monoclinic HfO2 [P21/c], Ba on Hf's site, net spin 1 μB at charge +1 and 0 μB at charge 0 by r2SCAN (remark: the host also self-traps holes; such energies were too low in their lab check) -> Franck-Condon photoionization energy for hole release from charge +1 1.29 eV
beta-silicon nitride, substitutional osmium impurity at the silicon site (Os$_\text{Si}$), total spin moment of 2 μB in the -4 charge state and 1 μB in the -5 charge state, with a metastable structure in the -5 charge state by DD-r²SCAN (remark: one charge is never the lowest (negative U); the spin is unsure; an unsure charge correction; such values missed their lab check) -> E$_{abs}$ for electron photoemission to the conduction band from q = -5 (vertical) 1.92 eV, vertical photoluminescence energy for hole capture at charge -5 5.03 eV